Computed values

Q: What does DFT-PBEsol give for antiperovskite Ca3PbO in Pm-3m?
A: The formation energy per atom is -1.6 eV atom⁻¹.

Task: estimate the PET-OMat-S (machine-learned potential) result for the V-Ga-Pb compound V₆GaPb in Pm3̄, #200.
Answer: formation energy per atom 0.0 eV atom⁻¹

Q: What does DFT-PBEsol give for NiPd₃GeSi₃ in Pm, #6?
A: The formation energy per atom is -0.6 eV atom⁻¹.

Task: estimate the rVV10 result for Ga₂AlIn₃S₃Se₃ in Cm, #8.
Answer: formation energy per atom -0.6 eV atom⁻¹

Q: What does rVV10 give for Al₃B₃N₄Sb₂ in P3m1, #156 (remark: doubtful: it includes the strain energy of another functional's geometry)?
A: The formation energy per atom is 0.0 eV atom⁻¹.

Q: What does DFT-PBE give for zinc metastannate in R3c, #161?
A: The formation energy per atom is -1.5 eV atom⁻¹.

Task: estimate the WC result for In₅ScN₆ (indium scandium nitride) in P31m, #157.
Answer: formation energy per atom -0.4 eV atom⁻¹

Task: estimate the DFT (LDA) result for In₂PSb in R3̄m, #166.
Answer: formation energy per atom 0.0 eV atom⁻¹

Q: What does DFT-PBEsol give for lead zirconate in Pnma, #62?
A: The formation energy per atom is -2.6 eV atom⁻¹.

Q: What does DFT (LDA) give for MnFeAs (manganese iron arsenide) in P6̄2m, #189?
A: The formation energy per atom is -0.2 eV atom⁻¹.

Task: estimate the PBE+D3(BJ) result for AlBNP in P-6m2.
Answer: formation energy per atom -0.5 eV atom⁻¹

Task: estimate the DFT-PBE result for TaMoO₄ (tantalum molybdenum oxide) in P6̄m2, #187 (remark: doubtful: it includes the strain energy of another functional's geometry).
Answer: formation energy per atom -2.1 eV atom⁻¹